Within r²SCAN+rVV10, a freestanding Hf0.5Zr0.5O2 membrane with (100) faces and 8 cation layers, derived from the tetragonal P42/nmc polymorph (3.6 x 3.6 x 5.2 Å reference cell for hkl, interleaved Hf and Zr planes, top and bottom surfaces each with 3 NH3 adsorbed per 37 Å² cell) (remark: not checked against measurements) is found to have a surface stress along the 5.18 Å cell edge (tensile positive) of -0.32 N/m, a surface stress σs perpendicular to the 5.18 Å cell vector (negative if compressive) of 3.72 N/m and a surface shear stress magnitude along the 5.18 Å cell vector of 0.07 N/m.